{"formula": "zirconium(IV) carbide", "sg": "Fm-3m", "case": "Na_Zr, chemical potentials bounded by the elemental phases or spontaneous vacancy formation, competing compounds not considered", "xc": "optB86b-vdW on r2SCAN geometries", "remark": "not checked against measurements", "heat of solution of bulk sodium at the Zr-rich limit [eV]": 6.28, "heat of solution of bulk sodium at the C-rich limit [eV]": 5.10}
{"formula": "amorphous In-Zn oxide (In:Zn = 1:1)", "case": "O atom (bonded to 1 In and 2 Zn; 2.95 Å from the defect) at interstitial H (charge -1; as H on metal; nearest metals In at 1.8 Å, Zn at 2.6 Å, In at 3.1 Å, Zn at 3.1 Å and Zn at 3.1 Å)", "xc": "LAK on r2SCAN geometries", "remark": "such values missed their lab check; a learned potential made the glass; usually not the lowest form at this charge", "C_Q(¹⁷O) [MHz]": 3.71}